DFT results

bulk crystalline InF$_3$ (space group R-3c), etch reaction InF3(s) + N2H4(g) → InF3(N2H4)(g); ωB97M-V//r2SCAN+rVV10 (remark: only r2SCAN+rVV10 has a lab check's verdict); overall reaction energy, normalised to the number of atoms removed: 1.94 eV
bulk crystalline HfF$_4$ (space group C2/c), etch reaction HfF4(s) + 4 iPrOH(g) → Hf(OiPr)4(g) + 4 HF(g); r2SCAN+rVV10; overall reaction energy, normalised to the number of atoms removed: 4.50 eV
anatase TiO$_2$(101) after fluorination to 10.3 F nm⁻², reaction Ti* + 4 F* + 2 HI(g) → Ti vacancy + TiF2I2(g) + 2 HF(g) at a top Ti atom (originally bonded to 4 O and 2 F), A = 1.16 nm² per surface cell; r2SCAN+rVV10 (remark: this method missed its lab check on which materials etch); overall reaction energy, normalised to the number of atoms removed: 4.22 eV
β-ZrF$_4$(100) with one ZrF$_4$ adunit, reaction Zr* + 4 F* + H2O(g) → ZrF3(OH)(g) + HF(g) at the added Zr atom (originally bonded to 6 F), A = 1.54 nm² per surface cell; ωB97M-V//r2SCAN+rVV10 (remark: r2SCAN+rVV10 missed its lab check on which materials etch); overall reaction energy, normalised to the number of atoms removed: 2.52 eV
fluorinated (-111) facet of m-ZrO$_2$ carrying 18.0 F per square nanometre, reaction Zr* + 4 F* + 3 Hacac(g) → Zr vacancy + ZrF(acac)3(g) + 3 HF(g) at a top Zr atom (originally bonded to 6 F; already out on the surface, 6.4 Å from its lattice site), reconstructed surface, 1.33 nm² cell; r2SCAN+rVV10 (remark: this method missed its lab check on which materials etch; the surface has many rebuilt forms, and lower ones may exist; the surface is metastable, as it has a lower form); overall reaction energy, normalised to the number of atoms removed: 2.33 eV
bulk AlF3 (space group R-3c), etch reaction AlF3(s) + 3 Hacnac(g) → Al(acnac)3(g) + 3 HF(g) (acnac = 4-iminopent-2-en-2-olate); HSE06-D3(BJ)//r2SCAN+rVV10 (remark: only r2SCAN+rVV10 has a lab check's verdict); overall reaction energy, normalised to the number of atoms removed: 2.68 eV
bulk crystalline LaCl$_3$ (space group P63/m), etch reaction LaCl3(s) + H(Me2amd)(g) → LaCl2(Me2amd)(g) + HCl(g) (Me2amd = N,N'-dimethylacetamidinate); rev-vdW-DF2//r2SCAN+rVV10 (remark: only r2SCAN+rVV10 has a lab check's verdict); overall reaction energy, normalised to the number of atoms removed: 3.31 eV
GaF$_3$(01-12) (6-fold coordinated site), reaction Ga* + 3 F* + TMEDA(g) → Ga vacancy + GaF3(TMEDA)(g) (TMEDA = tetramethylethylenediamine) at a top Ga atom (originally bonded to 6 F), A = 2.01 nm² per surface cell; RPBE//r2SCAN+rVV10 (remark: not checked against measurements); overall reaction energy, normalised to the number of atoms removed: 0.77 eV